Crystal, Symmetry, Case, Method, Remark, A_iso(²⁹Si) [MHz], ²⁹Si anisotropic hyperfine parameter b (with A∥ = a + 2b) [MHz]
InGaZnO4, "P2/m, monoclinic", "Zn–Si defect pair (Zn_{Ga}–Si_{Ga}), Ga and Zn ordered in rows, charge +1, spin 1/2, about C1 symmetry, nucleus: Si with 4 O at 1.64 to 1.68 Å, part of the defect, 5.18 Å from the atom with the most spin", r2SCAN on HSE06 geometries, the isotropic part lacks core polarization, 0.17, -0.08
diamond cubic Si, -, "H–Fe defect pair (H_{i}–Fe_{i}), charge +1, spin 1, about Cs symmetry, nucleus: Si with 4 Si at 2.36 to 2.37 Å, 3.04 Å from the atom with the most spin", PBEsol on HSE06 geometries, the isotropic part lacks core polarization, -9.72, -1.51
beta-Si3N4, -, "H–Al defect pair (H_{i}–Al_{Si}), charge -1, spin 1/2, about Cs symmetry, nucleus: Si with 4 N at 1.70 to 1.75 Å, 3.0 Å from the atom with the most spin, mean of 2 alike", DD-PBE0 on HSE06 geometries, this charge is never the stable one; the isotropic part lacks core polarization, 1.26, -0.63
α-quartz SiO2, -, "C–Al defect pair (C_{Si}–Al_{Si}), charge 0, spin 1/2, about C1 symmetry, nucleus: Si with 4 O at 1.60 to 1.66 Å, 1.66 Å from the atom with the most spin", HSE, the isotropic part lacks core polarization, 37.8, -0.78
4H-SiC, P63mc, "interstitial Si, 4H polytype, charge -1, spin 1/2, about C1 symmetry, nucleus: Si with 4 C at 1.82 to 1.91 Å and 1 Si at 2.48 Å, 2.48 Å from the atom with the most spin", r2SCAN on HSE06 geometries, this charge is never the stable one; the isotropic part lacks core polarization, -17.5, -0.09
baddeleyite-type HfO2, -, "O–Si defect pair (O_{i}–Si_{Hf}), charge +1, spin 1/2, about C1 symmetry, nucleus: Si with 6 O at 1.72 to 1.88 Å, part of the defect, 1.83 Å from the atom with the most spin", HSE, the isotropic part lacks core polarization, 16.7, -0.45
zinc-blende Si0.5Ge0.5, -, "H–vacancy defect pair (H_{i}–Vac_{Si}), an ordered alloy, charge -2, spin 1/2, about Cs symmetry, nucleus: Si with 4 Ge at 2.40 to 2.42 Å, 6.3 Å from the atom with the most spin, mean of 2 alike", HSE, the isotropic part lacks core polarization, -11.5, -2.30
Si2N2O, "Cmc21, orthorhombic", "Ti atom occupying a Si lattice site, charge -1, spin 1/2, about C1 symmetry, nucleus: Si with 1 O at 1.64 Å and 3 N at 1.67 to 1.74 Å, 3.09 Å from the atom with the most spin", PBEsol on HSE06 geometries, the isotropic part lacks core polarization, -45.7, -1.87